Simulation summary

Crystal & Case & Functional & Angle between the C–Cl and C–I bonds [degrees] & Angle between the C–F and C–H bonds [degrees] & Angle between the C–F and C–I bonds [degrees] & Angle between the C–H and C–I bonds [degrees] \\
\hline
gaseous CHFClI⁺ & doublet, cation of: chlorofluoroiodomethane & ωB97X-D3(BJ) & 94 & 114 & 112 & 109 \\